Crystal	Symmetry	System	Theory	Remark	Result
K interstitial in a-TiO₂	-	charge +1, mean over cells	DFT (r2SCAN)	a learned potential made the glass	Bader charge of potassium (K) at the saddle point of the diffusion hop 0.81 e; total magnetic moment at the transition state of migration 0 μ_B; nearest-neighbor distance of K at the transition state of migration 2.33 Å; E_strain(TS) of the amorphous host, migration 2.49 eV
K interstitial in a-Na₂Si₂O₅	-	charge +1, mean over cells	DFT (r2SCAN)	a learned potential made the glass	Bader charge of K in the initial state of the migration 0.87 e; total spin moment at the initial state (IS) of the hop 0 μ_B; K nearest-neighbor distance before migration 2.67 Å; lattice strain energy of the amorphous network before the migration jump 1.17 eV
single K atom on free-standing ML 1H-MoS₂ with one empty S column	-	where it lands	r2SCAN+rVV10	-	net atomic charge of K from Bader analysis 0.89 e; m_Hirshfeld(K) 0.01 μ_B; total magnetisation 1 μ_B; minimum K–Mo separation 3.72 Å
one K atom on free-standing pristine monolayer 1H-NbS2	-	where it lands	rev-vdW-DF2	-	net atomic charge of K from Bader analysis 0.88 e; m_Hirshfeld(K) 0.00 μ_B; total magnetisation 0 μ_B; minimum K–S separation 3.06 Å
single K atom on freestanding graphene with a four-atom vacancy (one C atom and its three neighbours missing)	-	where it lands	r2SCAN+rVV10	-	net atomic charge of K from Bader analysis 0.89 e; m_Hirshfeld(K) 0.00 μ_B; total magnetisation 0 μ_B; minimum K–C separation 3.01 Å
one K atom on free-standing monolayer h-BN with a single N vacancy	-	where it lands from above	r2SCAN+rVV10	-	net atomic charge of K from Bader analysis 0.86 e; m_Hirshfeld(K) 0.00 μ_B; total magnetisation 0 μ_B; minimum K–N separation 2.97 Å; minimum K–B separation 3.05 Å
K interstitial in a-W₂N	-	relaxed from the largest voids, mean over sites	DFT (r2SCAN)	a learned potential made the glass	net atomic charge of K at its resting site from Bader analysis 0.69 e; Bader atomic volume of K in the relaxed resting position 14.2 Å^3; K magnetic moment at the energy minimum 0.0 μ_B; nearest-neighbour distance from K at its equilibrium position 2.51 Å
additional K atom in porous low-k organosilicate (SiCOH) containing two CH3 groups for every three Si	-	charge 0, mean over cells	DFT (r2SCAN)	the glass is a bond-switching model; charge or spin leaves the guest in some cells	Bader charge of potassium (K) at the saddle point of the diffusion hop 0.45 e; total magnetic moment at the transition state of migration 1 μ_B; nearest-neighbor distance of K at the transition state of migration 2.94 Å; E_strain(TS) of the amorphous host, migration 0.13 eV
K interstitial in a-Si₂N₂O	-	charge +1, mean over cells' lowest sites	DFT (r2SCAN)	a learned potential made the glass; the guest binds to a flaw of the glass in some cells	net atomic charge of K from Bader analysis 0.87 e; total magnetisation 0 μ_B
K single atom + V_S(top) + V_S(bottom), nearest pair, in free-standing 1T-PtS₂ monolayer	-	where it lands	r2SCAN+rVV10	-	net atomic charge of K from Bader analysis 0.89 e; m_Hirshfeld(K) 0.01 μ_B; total magnetisation 1 μ_B; minimum K–Pt separation 3.40 Å
an extra K atom in amorphous ZrO2	-	charge +1, mean over cells	DFT (r2SCAN)	a learned potential made the glass	Bader charge of K in the initial state of the migration 0.80 e; total spin moment at the initial state (IS) of the hop 0 μ_B; K nearest-neighbor distance before migration 2.43 Å; lattice strain energy of the amorphous network before the migration jump 0.61 eV
K interstitial in a-Si₄O₅N₂	-	charge +1, mean over cells	DFT (r2SCAN)	a learned potential made the glass	Bader charge of potassium (K) at the saddle point of the diffusion hop 0.84 e; total magnetic moment at the transition state of migration 0 μ_B; nearest-neighbor distance of K at the transition state of migration 2.35 Å; E_strain(TS) of the amorphous host, migration 0.71 eV
K interstitial in a-InGaZnO₄	-	charge +1, mean over cells' lowest sites	DFT (r2SCAN)	a learned potential made the glass	net atomic charge of K from Bader analysis 0.83 e; total magnetisation 0 μ_B
one K atom on free-standing monolayer 1T-ZrS2 with two S vacancies, one in each face and as close as they can be	-	where it lands	r2SCAN+rVV10	-	net atomic charge of K from Bader analysis 0.90 e; minimum K–S separation 3.15 Å; minimum K–Zr separation 3.86 Å
K interstitial in a-Ta₂N	-	relaxed from the largest voids, mean over sites	DFT (r2SCAN)	a learned potential made the glass	QB(K) at the TS of the lowest-Ea hop 0.51 e; volume enclosed by the zero-flux surfaces around K at the lowest-barrier hop's saddle point 13.9 Å^3; K magnetic moment at the saddle point of the easiest hop 0.0 μ_B; nearest-neighbour distance of K at the saddle point of the lowest-barrier hop 2.40 Å
K interstitial in a-Zn₂SiO₄	-	charge +1, mean over cells' lowest sites	DFT (r2SCAN)	a learned potential made the glass	net atomic charge of K from Bader analysis 0.84 e; total magnetisation 0 μ_B
K single atom + V_Se(top) + V_Se(bottom), nearest pair, in free-standing 1T-HfSe₂ monolayer	-	where it lands	r2SCAN+rVV10	-	net atomic charge of K from Bader analysis 0.87 e; m_Hirshfeld(K) 0.04 μ_B; total magnetisation 1 μ_B; minimum K–Se separation 3.45 Å; minimum K–Hf separation 3.83 Å
Ge	Fd3̄m	interstitial K at the (111) extrinsic stacking fault, charge +1	r2SCAN (VASP)	-	Bader partial charge of potassium at the most energetically favourable position within or adjacent to the fault 0.6 e; d_min(K–Ge) at the lowest-energy site in or beside the fault 2.809 Å; Bader charge on K in the bulk-like region far from the fault 0.6 e; distance from K to its nearest Ge neighbor in the bulk-like region far from the fault 2.695 Å
K single atom + V_Se(top) in free-standing 1T-PtSe₂ monolayer	-	where it lands from below	r2SCAN+rVV10	-	net atomic charge of K from Bader analysis 0.88 e; m_Hirshfeld(K) 0.01 μ_B; total magnetisation 1 μ_B; minimum K–Se separation 3.19 Å